PBE run on CoNiAl2 (Cmcm), under biaxial strain of -1% in the (001) plane finished: longest Al–X distance (X = first-shell neighbor) = 2.893 Å, strain perpendicular to the (001) plane = 0.619 %
PBE run on CuIn2Al3O8 (Cm), +0.8% biaxial strain in the (001) plane finished: longest Al–X distance (X = first-shell neighbor) = 2.006 Å, strain perpendicular to the (001) plane = -0.843 %
PBE run on In3AlP3As (Amm2) finished: longest Al–X distance (X = first-shell neighbor) = 2.720 Å
r²SCAN run on Na3AlP2 (C2/c), under biaxial strain of -3% in the (001) plane finished: longest Al–X distance (X = first-shell neighbor) = 2.399 Å, strain perpendicular to the (001) plane = 2.235 %